Calculated properties

Crystal  Symmetry  Theory  V/N [Å3/atom]
NbIrSn  F-43m  WC  19.6
AlGa$_{3}$N$_{2}$P$_{2}$  P3m1, no. 156  PBEsol  15.5
WMo5C6  P-6m2  r²SCAN  10.4
As$_{2}$BGa  P$\bar{4}$m2, no. 115  r²SCAN  18.0
SrIn5  F-43m  PBEsol  27.7
Ir$_{2}$Ta  P2/m, no. 10  LDA  14.9
Ta2IrCo5  Amm2  rev-vdW-DF2  12.4
BaPdInGa  R3m  r2SCAN+SOC  27.0